Calculated properties

crystal, symmetry, theory, result
Sr2LaIn3, "Cmmm, no. 65", r²SCAN, "electrons per atom (filled shells, In 5p) 2.4; band centre from the Fermi level (filled shells, In 5p) -1.35 eV"
C30H24F6N8O8S2Zn, "P-1, no. 2", r2SCAN+rVV10, "electrons per atom (filled shells, Zn 3d) 10; band centre from the valence band top (filled shells, Zn 3d) -4.86 eV; electrons per atom (filled shells, C 2p) 2.6; band centre from the valence band top (filled shells, C 2p) -5.42 eV; electrons per atom (filled shells, O 2p) 4.8; band centre from the valence band top (filled shells, O 2p) -3.85 eV"
BaMnS2, Pnma, r2SCAN+rVV10, "electrons per atom (filled shells, Ba 5p) 6.0; band centre from the valence band top (filled shells, Ba 5p) -12.29 eV; electrons per atom (filled shells, Mn 3d) 5.4; band centre from the valence band top (filled shells, Mn 3d) -2.13 eV; electrons per atom (filled shells, S 3p) 5.3; band centre from the valence band top (filled shells, S 3p) -2.24 eV"
Ba3Nb4O12, Im-3m, r²SCAN, "electrons per atom (filled shells, Ba 5p) 5.9; band centre from the Fermi level (filled shells, Ba 5p) -13.15 eV; electrons per atom (filled shells, Nb 4d) 2.7; band centre from the Fermi level (filled shells, Nb 4d) -5.60 eV; electrons per atom (filled shells, O 2p) 4.9; band centre from the Fermi level (filled shells, O 2p) -5.07 eV"
K2CdBe2S4, "C2/m, no. 12", r²SCAN, "electrons per atom (filled shells, K 3p) 6.0; band centre from the valence band top (filled shells, K 3p) -14.00 eV; electrons per atom (filled shells, Cd 4d) 10; band centre from the valence band top (filled shells, Cd 4d) -8.08 eV; electrons per atom (filled shells, S 3p) 4.9; band centre from the valence band top (filled shells, S 3p) -2.63 eV"
K2SrMnBr6, "P2_1/c, no. 14", r2SCAN+U+rVV10, "electrons per atom (filled shells, K 3p) 6.0; band centre from the valence band top (filled shells, K 3p) -12.02 eV; electrons per atom (filled shells, Mn 3d) 5.2; band centre from the valence band top (filled shells, Mn 3d) -2.94 eV; electrons per atom (filled shells, Br 4p) 5.7; band centre from the valence band top (filled shells, Br 4p) -1.36 eV"
BaSrGaSi, "Amm2, no. 38", r²SCAN, "electrons per atom (filled shells, Si 3p) 3.6; band centre from the Fermi level (filled shells, Si 3p) -1.67 eV"
RbAg2BiBr6, "R3, no. 146", r2SCAN+rVV10, "electrons per atom (filled shells, Bi 6p) 2.0; electrons per atom (filled shells, Br 4p) 5.5; band centre from the valence band top (filled shells, Br 4p) -2.52 eV"
Ca2In5Ga, I4/mmm, r²SCAN, "electrons per atom (filled shells, In 5s) 1.3; band centre from the Fermi level (filled shells, In 5s) -5.13 eV; electrons per atom (filled shells, In 5p) 2.1; band centre from the Fermi level (filled shells, In 5p) -2.78 eV; electrons per atom (filled shells, Ga 4s) 1.4; band centre from the Fermi level (filled shells, Ga 4s) -5.44 eV"
SrCuRuO6, "C2, no. 5", r2SCAN+U, "electrons per atom (filled shells, Cu 3d) 9.0; band centre from the valence band top (filled shells, Cu 3d) -4.32 eV; electrons per atom (filled shells, Ru 4d) 5.2; band centre from the valence band top (filled shells, Ru 4d) -5.66 eV; electrons per atom (filled shells, O 2p) 4.8; band centre from the valence band top (filled shells, O 2p) -3.10 eV"
Ti3CrC2As2, "P3m1, no. 156", r²SCAN, "electrons per atom (filled shells, Ti 3d) 2.8; band centre from the Fermi level (filled shells, Ti 3d) -2.79 eV; electrons per atom (filled shells, Cr 3d) 5.0; band centre from the Fermi level (filled shells, Cr 3d) -2.60 eV; electrons per atom (filled shells, C 2p) 3.4; band centre from the Fermi level (filled shells, C 2p) -3.61 eV"
Pu(BH4)2, "R-3m, no. 166", r²SCAN, "electrons per atom (filled shells, Pu 6d) 1.3; band centre from the Fermi level (filled shells, Pu 6d) -7.64 eV; electrons per atom (filled shells, Pu 5f) 5.9; band centre from the Fermi level (filled shells, Pu 5f) -0.71 eV; electrons per atom (filled shells, B 2p) 2.6; band centre from the Fermi level (filled shells, B 2p) -6.47 eV"
FeRu5Ga6, "Immm, no. 71", r²SCAN, "electrons per atom (filled shells, Fe 3d) 6.5; band centre from the Fermi level (filled shells, Fe 3d) -3.42 eV; electrons per atom (filled shells, Ru 4d) 7.5; band centre from the Fermi level (filled shells, Ru 4d) -2.27 eV; electrons per atom (filled shells, Ga 4s) 1.0; band centre from the Fermi level (filled shells, Ga 4s) -7.67 eV"
LiSr3PtO6, "R-3c, no. 167", r²SCAN, "electrons per atom (filled shells, Pt 5d) 7.3; band centre from the Fermi level (filled shells, Pt 5d) -4.48 eV; electrons per atom (filled shells, O 2p) 5.1; band centre from the Fermi level (filled shells, O 2p) -2.37 eV"
KGaH4, "Pnma, no. 62", r²SCAN, "electrons per atom (filled shells, H 1s) 1.2; band centre from the valence band top (filled shells, H 1s) -1.45 eV"
Bi6GeSe10, "R-3m, no. 166", r2SCAN+rVV10, "electrons per atom (filled shells, Ge 4s) 1.9; band centre from the valence band top (filled shells, Ge 4s) -6.76 eV; electrons per atom (filled shells, Ge 4p) 1.9; electrons per atom (filled shells, Bi 6s) 2.0; band centre from the valence band top (filled shells, Bi 6s) -10.52 eV; electrons per atom (filled shells, Bi 6p) 2.3"
PdAg4, "C2/m, no. 12", r²SCAN, "electrons per atom (filled shells, Pd 4d) 9.6; band centre from the Fermi level (filled shells, Pd 4d) -2.12 eV; electrons per atom (filled shells, Ag 4d) 9.9; band centre from the Fermi level (filled shells, Ag 4d) -4.63 eV"
NaNiCo2F8, "Cmmm, no. 65", r2SCAN+U, "electrons per atom (filled shells, Ni 3d) 8.1; band centre from the valence band top (filled shells, Ni 3d) -2.65 eV; electrons per atom (filled shells, Co 3d) 6.9; band centre from the valence band top (filled shells, Co 3d) -4.21 eV; electrons per atom (filled shells, F 2p) 5.7; band centre from the valence band top (filled shells, F 2p) -4.00 eV"
ThOBr, "R-3m, no. 166", r2SCAN+rVV10, "electrons per atom (filled shells, Br 4p) 5.3; band centre from the valence band top (filled shells, Br 4p) -5.00 eV"
C2H4Cl2, "Pnma, no. 62", r2SCAN+rVV10, "electrons per atom (filled shells, C 2p) 3.2; electrons per atom (filled shells, H 1s) 0.7; band centre from the valence band top (filled shells, H 1s) -4.02 eV; electrons per atom (filled shells, Cl 3p) 5.2; band centre from the valence band top (filled shells, Cl 3p) -1.52 eV"
FeBPO4(OH)2, "P3_221, no. 154", r2SCAN+U, "electrons per atom (filled shells, Fe 3d) 6.2; band centre from the valence band top (filled shells, Fe 3d) -3.34 eV; electrons per atom (filled shells, H 1s) 0.3; band centre from the valence band top (filled shells, H 1s) -8.52 eV; electrons per atom (filled shells, B 2p) 1.1; band centre from the valence band top (filled shells, B 2p) -8.20 eV"
PbSeO3, "P2_1/c, no. 14", r²SCAN, "electrons per atom (filled shells, O 2p) 4.9; band centre from the valence band top (filled shells, O 2p) -2.71 eV"
LaPd6Sn4, "P-6m2, no. 187", r²SCAN, "electrons per atom (filled shells, Sn 5s) 1.4; band centre from the Fermi level (filled shells, Sn 5s) -7.97 eV; electrons per atom (filled shells, Sn 5p) 2.6; band centre from the Fermi level (filled shells, Sn 5p) -3.48 eV"
RbNiRhF6, "P312, no. 149", r2SCAN+U, "electrons per atom (filled shells, F 2p) 5.6; band centre from the valence band top (filled shells, F 2p) -4.28 eV"